First-principles data

With TM, we obtain for the (001) surface of TiRuO4 (space group P2_1/c) (film thickness 9.7 Å) a density of electronic states g(E) within roughly 0.2 eV on either side of the Fermi level of 0.379 states/eV per atom.